Calculated properties

Calculations on HgCd2Te3 (space group Cmc21) with HSE06 + SOC yield an intrinsic electron or hole concentration at 600 K of 4.5e+15 per cm³ and an intrinsic electron or hole concentration at 900 K of 1.1e+17 per cm³.

With r2SCAN + SOC, we obtain for B1 cadmium selenide (remark: The undoped crystal's own electrons and holes change the coefficient by 10 μV/K or more up to 10²⁰ per cm³ at 300 K, up to 10²¹ at 600 K and up to 10²¹ at 900 K, and the second set's often at heavier doping and lower temperature too. Those values hang on the overlap, and on giving electrons and holes the same relaxation time. r2SCAN can close a real gap. HSE06 gives these bands a gap of 0.27 eV) an intrinsic electron or hole concentration at room temperature of 2.6e+19 per cm³, an intrinsic electron or hole concentration at 600 K of 7.2e+19 per cm³ and an intrinsic electron or hole concentration at 900 K of 1.3e+20 per cm³.